{"compound": "AlSrBO4", "space_group": "I-4, #82", "method": "HSEsol", "total magnetic moment per atom [μ_B/atom]": 0.0}
{"compound": "Mo4Ti3Na3Si4N16", "space_group": "P3m1, #156", "method": "r²SCAN", "total magnetic moment per atom [μ_B/atom]": 0.0}
{"compound": "Y12PdBi6Se5", "space_group": "C2/m", "method": "r²SCAN", "total magnetic moment per atom [μ_B/atom]": 0.0}
{"compound": "CoReP", "space_group": "Pnma, #62", "method": "r²SCAN", "total magnetic moment per atom [μ_B/atom]": 0.3}
{"compound": "ThBeN2", "space_group": "Pna21, #33", "method": "r2SCANh", "total magnetic moment per atom [μ_B/atom]": 0.0}
{"compound": "BeP2", "space_group": "C2/c, #15", "method": "r2SCAN+rVV10", "total magnetic moment per atom [μ_B/atom]": 0.0}
{"compound": "Mo3ZrN6", "space_group": "P63/mcm, #193", "method": "GGA-PBEsol", "total magnetic moment per atom [μ_B/atom]": 0.0}
{"compound": "La4C9", "space_group": "R3c, #161", "method": "r²SCAN", "total magnetic moment per atom [μ_B/atom]": 0.0}